{"formula": "α-alumina", "case": "O-site C neighboring O-site C, charge 0, spin 1, about C1 symmetry, nucleus: Al with 3 O at 1.77 to 1.83 Å and 2 C at 1.94 to 1.98 Å, 1.94 Å from the atom with the most spin", "xc": "DFT-HSE06", "remark": "the isotropic part lacks core polarization", "isotropic ²⁷Al hyperfine coupling a [MHz]": -0.28, "axial ²⁷Al hyperfine coupling b (A∥ = a + 2b) [MHz]": 6.97}
{"formula": "Al on Ga's site near the interface of amorphous HfO2 on amorphous InGaZnO4", "case": "2.9 Å into the amorphous InGaZnO4 from interface 1", "xc": "DFT-r2SCAN", "remark": "one site in one model; shallow levels aren't counted", "stable charge with the Fermi level at the VBM of amorphous InGaZnO4 [e]": 1, "stable charge with the Fermi level at the CBM of amorphous InGaZnO4 [e]": 0.00}